Computed values

B2GP-PLYP-D3(BJ)//ωB97X-D3(BJ) predicts that the gas-phase dissociative electron attachment e⁻ + Zn(CF3)2 → Zn(CF3) + CF3⁻ (remark: not checked against measurements) has a thermochemical threshold at 0 K of 1.31 eV. ωB97M-V/SMD//B3LYP-D4 gives the aqueous cleavage of the Si-C bond of Si(OH)3-CH3 (a cluster model of a low-k organosilicate) by HF with H3O⁺ (3 further explicit waters, etchant at 1 mol/L, its parts already together, associative path) (remark: this method missed its lab check; the change with temperature is unreliable) a ΔG‡ at 80 °C (maximum rise in G from the reactants or any prior minimum) of 168.9 kJ/mol and a log10 of the Eyring rate constant per bond (s⁻¹) at 80 °C and 1 M preassociated etchant of -12.1. CCSD(T)//ωB97X-D3(BJ) predicts that electron-impact ion-pair formation from gas-phase TiOBr₂ giving TiOBr⁺ and Br⁻ (remark: not checked against measurements; some of this molecule's thresholds have a large triples correction) has a thermochemical threshold at 0 K of 8.60 eV. ωB97X-D3(BJ) gives gaseous CuCp(NCMe) (name: (acetonitrile)(cyclopentadienyl)copper) a center–ligand internuclear distance R(Cu–C) of 2.226 Å, an internuclear separation R(Cu–N) of 1.863 Å and a Cp–Cu–N bond angle of 180 degrees. harmonic transition-state theory on r²SCAN+rVV10//rev-vdW-DF2 predicts that the elementary step SiH₄* → SiH₃* + H* on Cl-covered Rh(111) with 7.0 preadsorbed Cl atoms per nm² (A = 1.01 nm²) (remark: the same calculation in rev-vdW-DF2 missed its lab check on clean surfaces' barriers; an adsorbed state may be short-lived; the slab's lower magnetic state isn't used) has a log10 of the backward rate constant in site⁻¹ s⁻¹ at 300 °C and unit coverages of 11.3. binary-encounter-Bethe (BEB) theory on Hartree-Fock orbitals with an ωB97M-V threshold gives gaseous BH (name: boron monohydride) (remark: not checked against measurements) a maximum total electron-impact ionization cross section of 2.88 Å² and an electron energy at which the ionization cross section peaks of 58 eV. r²SCAN + T-matrix and Boltzmann transport gives substitutional scandium in cubic C (space group Fd-3m, #227) (+1 charge state, 1 × 10²⁰ defects per cm³, excluding phonon scattering by free carriers) (remark: this method missed its lab check on dopants that give free carriers; rough, as its electronic state depends on the k-points) an average phonon-defect relaxation rate 1/τ at 4 THz, force-constant change only of 1.1 ns⁻¹, an average phonon-defect relaxation rate 1/τ at 6 THz, force-constant change only of 48 ns⁻¹, an average phonon-defect relaxation rate 1/τ at 8 THz, force-constant change only of 29 ns⁻¹, an average phonon-defect relaxation rate 1/τ at 12 THz, force-constant change only of 180 ns⁻¹, an average phonon-defect relaxation rate 1/τ at 16 THz, force-constant change only of 190 ns⁻¹ and an average phonon-defect relaxation rate 1/τ at 24 THz, force-constant change only of 140 ns⁻¹. r2SCAN gives a defect pair of a hydrogen interstitial defect and an oxygen interstitial defect in zinc-blende SiGe (an ordered alloy, charge +1, C1 symmetry, local vibrational mode: the highest of 5 found about its light atoms, mainly a stretch of O-H) (remark: further local modes may be missing) a mode kinetic energy fraction on the defect H of 0.94, a mode kinetic energy fraction on the defect O of 0.06 and an angle between ⟨110⟩ and the displacement of the defect H atom of 5 degrees.